DFT results

Calculations on YScN2 (Pmmn) with r²SCAN yield a lowest optical-branch frequency at the BZ center (negative for an imaginary mode) of 138.8 cm^-1.
With HSE, we obtain for Co1 Ru1 Ta1 Zn1 (F-43m) a lowest optical-branch frequency at the BZ center (negative for an imaginary mode) of 180.6 cm^-1.
With HSE, we obtain for Cu1 Mg1 Se4 Zn2 (I-42m) (fixed MgAgZn2Se4 cell) a lowest optical-branch frequency at the BZ center (negative for an imaginary mode) of 63.44 cm^-1.
With PET-OMat-S (machine-learned potential), we obtain for C1 Cu1 N1 Se1 (P6_3mc) a lowest optical-branch frequency at the BZ center (negative for an imaginary mode) of 29.57 cm^-1, a κl,avg (300 K) of 2.963 W m⁻¹ K⁻¹, a κph(300 K) perpendicular to the c axis of 2.252 W m⁻¹ K⁻¹, a lattice contribution to the c-axis thermal conductivity at room temperature of 4.385 W m⁻¹ K⁻¹ and a κl,avg (300 K, no isotope scattering) of 2.976 W m⁻¹ K⁻¹.